Calculated properties

crystal  case  method  remark  out-of-plane strain at the film center relative to bulk with the same in-plane lattice parameters [%]  mean out-of-plane polar shift between the cation and anion sublattices in the bulk [angstrom]
shorted PbZr0.5Ti0.5O3-based FeCAP (P4mm phase, (001) orientation) with Ir(001) electrodes  17 cation layers thick, (Zr,Ti)O2-terminated, ordered alloy, fcc Ir electrodes strained to the film, abrupt single-domain model  r2SCAN+rVV10  not checked against measurements  -0.7  0.42
short-circuited NiSi2(111)/wz-Zn0.67Mg0.33O(0001)/NiSi2(111) heterostructure with each electrode terminated by its Si plane  N = 8 cation planes, ordered alloy, minority cation in zigzag chains, fluorite-type NiSi2 strained to the film, abrupt monodomain model  r2SCAN+rVV10  not checked against measurements  0.0  0.61